DFT results

Formula; Space group; Case; Theory; Remark; Result
TiMoS3Se; P3m1; -; r2SCAN+D3(BJ); -; lowest zone-centre optic mode frequency (negative when imaginary) 29.95 cm^-1
8H-SiC; -; uniaxial [0001] strain of -1.5%; DFT (r2SCAN); -; mean ε_trans 0.129 %
InAl4Sb4As; Cm; -; PBEsol+D3(BJ); -; calculated direct gap E_g,dir 0.972 eV
In2AlNSb2; P3m1; -; hybrid DFT (HSE06); -; formation energy from the elements 0.04 eV per atom
L10 NiFe; P4/mmm; -3% uniaxial strain along [100]; EAM (force field); -; "strain energy per atom 8.306 meV atom⁻¹; stress along the uniaxial loading direction (positive for tension) -9.220 GPa"
La2Ag3NiAl2; P3m1; -; PET-OMat-S (machine-learned potential); -; mean atomic volume 22.0 Å³/atom
ZnInGaZrN4; Pm; -; HISS+SOC; -; calculated direct gap E_g,dir 2.324 eV
SrZrCo2; P4/mmm; -; hybrid DFT (HSE06); doubtful; formation energy from the elements -0.05 eV per atom